An O atom (bonded to 2 In and 1 Ga; to 3 In and 1 Ga without the defect; 3.04 Å from the defect) at an O vacancy holding one H (charge -1; as H on metal; the missing O was bonded to 2 In and 1 Ga; nearest metals Ga at 1.7 Å, In at 1.8 Å, In at 2.2 Å, Ga at 3.1 Å and Ga at 3.4 Å) in amorphous In-Ga-Zn oxide (In:Ga:Zn = 3:2:1) was studied in HSE06 on r²SCAN geometries (remark: such values missed their lab check; a learned potential made the glass; it may ionize in a larger cell; metals trap two of the electrons, and in HSE06 such forms are almost never as stable as charge +1), where its quadrupole coupling C_Q of ¹⁷O equals 4.54 MHz.